Simulation summary

* Ge in Si(001) at −2% strain under Cl at Δμ = −0.29 eV: DFT (r2SCAN) surface energy 0.698 J/m², clearing potential -0.967 eV, distance to a phase boundary 0.68 eV, segregation energy -0.0321 eV
* As in Si(001) at +0.5% strain under Ga at Δμ = −0.28 eV: VASP (PBE) surface energy 1.10 J/m², clearing potential -0.572 eV, distance to a phase boundary 0.29 eV, segregation energy -0.731 eV